Computed values

tetragonal ZrTa2NbN4 (P4mm) by PET-MAD-S 1.6 (machine-learned potential) (remark: without LO-TO splitting) -> highest Γ-point phonon frequency 565 cm⁻¹
trigonal ordered Hf0.8Zr0.2Se1.2Te0.8 (P3m1), neutral native Se interstitial, vs. pure elements, 45 atoms/cell by HSE06+D3(BJ) (remark: doubtful: it includes the strain energy of another functional's geometry) -> energy of formation 1.0 eV
cubic ordered Si0.5Sn0.375Ge0.125 (P-43m) by DFT-PBEsol -> E_form 0.1 eV atom⁻¹
tetragonal CaRu2GeAs (I4mm), (100) facet, 8.4 Å thick film by vdW-DF3-opt2 -> DOS near E_F (about ±0.2 eV) 0.814 states/eV per atom
Co2FeAl (Fm-3m), Ti substituting for Co, 1 in 16 by DFT-PBEsol (remark: doubtful) -> a-axis lattice constant 5.653 angstrom, average of the 8 shortest interatomic distances from the doping site 2.508 angstrom, relative change in mean atomic volume 1.419 %
monoclinic Ba2ZnO2Cl2 (C2/m), substitutional Sb impurity at the Zn site, site fraction 1/6 by DFT-HSE06 -> theoretical largest E_g near the Fermi energy 2.256 eV, theoretical highest occupied to lowest unoccupied eigenvalue gap 1.782 eV, M_tot per cell 1 Bohr magnetons, maximum local spin moment 0.124 Bohr magnetons
CaCl2-type platinic oxide, (110) facet, 9.5 Å thick film by TASK -> electron work function 6.9 eV
tetragonal magnesium aluminium oxide (I41/amd), substitutional Fe impurity at the Mg site, site fraction 1/4 by DFT-r2SCAN (remark: doubtful) -> theoretical largest E_g near the Fermi energy 1.922 eV
monoclinic Hf2Mo2C3 (C2/m), (110) facet, 9.0 Å thick film by DFT-HSE06 -> electron work function 2.8 eV
monoclinic Bi3InS6 (Cm), substitutional Si impurity at the Bi site (site 3 of 3), site fraction 1/9 by r2SCAN+rVV10 -> a-axis lattice constant 6.821 angstrom, cell parameter along the b axis 3.922 angstrom, unit-cell edge length c 18.99 angstrom, average of the 6 shortest interatomic distances from the doping site 2.962 angstrom, relative change in mean atomic volume 0.234 %
cubic niobium(II) oxide (Pm-3m), (110) facet, 9.9 Å thick film by DFT-PBEsol -> DOS near E_F (about ±0.2 eV) 0.600 states/eV per atom
tetragonal BeCdSn2As4 (I-4), (100) facet, 11.6 Å thick film by DFT-HSE06 -> theoretical bandgap energy 1.2 eV